First-principles data

Calculations on RbAgO2 (space group Cmcm, No. 63) with DFT-PBE yield a magnetic moment per atom of 0.0 μB/atom.
With optB86b-vdW, we obtain for CaBiO2Br (space group I4mm, No. 107) a magnetic moment per atom of 0.0 μB/atom.
With r²SCAN+rVV10, we obtain for Hg11Ga4P4Cl16 (space group C2/m) a magnetic moment per atom of 0.0 μB/atom.
Calculations on U2OsC2 (space group I4/mmm, No. 139) with DFT-r2SCAN yield a magnetic moment per atom of 0.0 μB/atom.
With r²SCAN+U+rVV10, we obtain for NbVBr2Cl2 (space group P2/c, No. 13) a magnetic moment per atom of 0.0 μB/atom.
Calculations on ZrNbAl (space group P63/mmc, No. 194) with DFT-r2SCAN yield a magnetic moment per atom of 0.0 μB/atom.
With DFT-r2SCAN, we obtain for Fe4Ni2B3 (space group I4/mcm, No. 140) a magnetic moment per atom of 1.1 μB/atom.
With DFT-HSE06, we obtain for LiAlC (space group F-43m) a magnetic moment per atom of 0.0 μB/atom.
Calculations on CuFe3O6 (space group R32) with DFT-r2SCAN yield a magnetic moment per atom of 0.0 μB/atom.
With DFT-r2SCAN, we obtain for Li4SmTl3 (space group Ima2, No. 46) (remark: 4f moments left out) a magnetic moment per atom of 0.0 μB/atom.
With DFT-PBE, we obtain for TbB3O6 (space group Ibam) (remark: 4f moments left out) a magnetic moment per atom of 0.0 μB/atom.
With DFT-r2SCAN, we obtain for SrAl2O4 (space group P21) a magnetic moment per atom of 0.0 μB/atom.